hybrid DFT (HSE06) predicts that Y on Hf's site next to interstitial H in monoclinic HfO2 (space group P21/c) (in its lowest form at each charge) (remark: the supercell may bias an open shell's anisotropy; not checked against measurements) has a formation energy change ΔE_form at the VBM for defect charge +1 and a -1.5% hydrostatic change in cell volume of 123 meV, a formation energy change ΔE_form at the VBM for defect charge +1 and a +1.5% hydrostatic change in cell volume of -158 meV, a change in defect formation energy at -2% biaxial strain in the (001) plane for charge state +1, with the Fermi level at the VBM of 325 meV, a change in defect formation energy at +2% biaxial strain in the (001) plane for charge state +1, with the Fermi level at the VBM of -355 meV, a ΔE^f (q = +1, EF = Ev, σ ∥ [100], ε = -1%) of 34 meV and a ΔE^f (q = +1, EF = Ev, σ ∥ [100], ε = +1%) of -48 meV. hybrid DFT (HSE06) predicts that S on O's site next to interstitial H in α-quartz SiO2 (space group P3221) (in its lowest form at each charge) (remark: not checked against measurements) has a formation energy change ΔE_form at the VBM for defect charge +1 and a -1.5% hydrostatic change in cell volume of 56 meV, a formation energy change ΔE_form at the VBM for defect charge +1 and a +1.5% hydrostatic change in cell volume of -48 meV, a change in defect formation energy at -2% biaxial strain in the (001) plane for charge state +1, with the Fermi level at the VBM of 135 meV, a change in defect formation energy at +2% biaxial strain in the (001) plane for charge state +1, with the Fermi level at the VBM of -98 meV, a change in defect formation energy at -1% strain under uniaxial stress along [100] for charge state +1, most favorable orientation, Fermi level at the VBM of 13 meV and a change in defect formation energy at +1% strain under uniaxial stress along [100] for charge state +1, most favorable orientation, Fermi level at the VBM of -42 meV. hybrid DFT (HSE06) predicts that the (Sb_Si–Se_Si) defect complex in diamond cubic silicon (space group Fd-3m) (in its lowest form at each charge) (remark: the pair may not be bound; a charge isn't stable at this strain) has a formation energy change ΔE_form at the VBM for defect charge +2 and a -1.5% hydrostatic change in cell volume of 168 meV, a change in defect formation energy at -2% biaxial strain in the (001) plane, most favorable orientation, charge state +2, Fermi level at the VBM of 446 meV, a change in defect formation energy at +2% biaxial strain in the (001) plane, most favorable orientation, charge state +2, Fermi level at the VBM of 35 meV, a change in defect formation energy at -1% strain under uniaxial stress along [110] for charge state +2, most favorable orientation, Fermi level at the VBM of 186 meV and a change in defect formation energy at +1% strain under uniaxial stress along [110] for charge state +2, most favorable orientation, Fermi level at the VBM of -17 meV. hybrid DFT (HSE06) gives the (N_C–N_i) defect complex in 4H-silicon carbide (space group P63mc) (in its lowest form at each charge) (remark: the pair may not be bound; not checked against measurements) a formation energy change ΔE_form at the VBM for defect charge +2 and a -1.5% hydrostatic change in cell volume of 166 meV, a formation energy change ΔE_form at the VBM for defect charge +2 and a +1.5% hydrostatic change in cell volume of -159 meV, a change in defect formation energy at -2% biaxial strain in the (001) plane for charge state +2, with the Fermi level at the VBM of 524 meV, a change in defect formation energy at +2% biaxial strain in the (001) plane for charge state +2, with the Fermi level at the VBM of -231 meV, a change in defect formation energy at -1% strain under uniaxial stress along [100] for charge state +2, most favorable orientation, Fermi level at the VBM of 131 meV and a change in defect formation energy at +1% strain under uniaxial stress along [100] for charge state +2, most favorable orientation, Fermi level at the VBM of -76 meV.